compound, space group, system, method, room-temperature resistivity [μΩ·cm], measured
hexagonal ZrPd2Mg, "P63/mmc, no. 194", -, PBEsol, 24.2, -
tetragonal Y4P3Se, "I4/mmm, no. 139", -, r2SCAN, 16.2, -
orthorhombic TaGeSi, "Fdd2, no. 43", keeping the MoGeSi lattice, PBEsol, 19.2, unstrained TaGeSi (P6222): resistivity = 60 μΩ cm (298 K)
NbVMo2, Fm-3m, -, PBEsol, 5.4, -
tetragonal TaNb2W3, "P4/mmm, no. 123", -, PBEsol, 4.6, -
hexagonal WRu5, "P-62m, no. 189", -, PBEsol, 15.0, -
tetragonal Zr3Zn, "I4/mmm, no. 139", -, PBEsol, 39.0, -
cubic HfTaNbCu, "F-43m, no. 216", keeping the HfTaNbIr lattice, PBEsol, 23.3, -
tetragonal LaZnAl3, "I-4m2, no. 119", -, PBEsol, 25.8, -
ε-tungsten semicarbide, -, -, r2SCAN, 46.9, W2C (β): resistivity = 81 μΩ cm (293 K)
PdAg7, Fm-3m, on the lattice of PdZn7, r2SCAN, 1.1, -
cubic Mg6Zn2N, "Fm-3m, no. 225", -, PBEsol, 9.6, -
orthorhombic TiMo5AlAg, "Pmm2, no. 25", -, PBEsol, 91.0, -
cubic SrZn2Y, "Fm-3m, no. 225", -, PBEsol, 36.6, -
hexagonal HfZr5N6, "P-6m2, no. 187", -, r2SCAN, 20.0, -
hexagonal V4GaGeC2, "P-6m2, no. 187", -, r2SCAN, 20.8, -
PdAuCuIn, Pmmm, -, r2SCAN, 9.3, -
orthorhombic Ta2NbCN2, "Imm2, no. 44", -, PBEsol, 24.4, -
CaYPd4Mg2, P-6m2, -, r2SCAN, 11.6, -
Ta2WGe6, C222, -, PBEsol, 40.7, -
CaRu2As2, I4/mmm, -, r2SCAN, 22.1, -
hexagonal Hf4AuN2S, "P-6m2, no. 187", -, PBEsol, 39.4, -
tetragonal ScRhAu2, "P4/mmm, no. 123", -, r2SCAN, 16.0, -
hexagonal Ta4ZnC2S, "P-6m2, no. 187", -, PBEsol, 36.6, -
Hf2ZrVN4, P-6m2, on the lattice of Hf2ZrTiN4, PBEsol, 89.1, -
orthorhombic Pt2NiZn, "Cmmm, no. 65", -, r2SCAN, 9.4, -
orthorhombic CaZn2AlSi, "Imm2, no. 44", -, PBEsol, 11.3, -
orthorhombic LaPdIn2Si, "Imm2, no. 44", -, r2SCAN, 34.3, -
tetragonal AgCuAl2, "I-4m2, no. 119", -, r2SCAN, 8.8, -
tetragonal ZrRuPdGa, "I-4m2, no. 119", -, PBEsol, 16.5, -
orthorhombic SrCdZn2In, "Imm2, no. 44", -, PBEsol, 16.6, -
TaTiW2, Fm-3m, -, r2SCAN, 12.4, -